First-principles data

Crystal & Symmetry & System & Theory & Calculated HOMO-LUMO gap [eV] \\
\hline
In₃P₂Sb & P3m1, trigonal & V_In⁰ (next to 3 P and 1 Sb), biaxially strained by +2% in the (0001) plane ({111} in cubic notation), cell of 24 atoms & DFT (r2SCAN) & 0.000 \\
WMoSeTe3 & P3m1 & neutral Te vacancy (site 1 of 3), 24-atom cell & HSE06@PBE & 0.635 \\